Calculated properties

trigonal palladium indium antimonide Pd9InSb2 (space group P-3m1)
functional: r2SCAN
V/N: 16.1 Å3/atom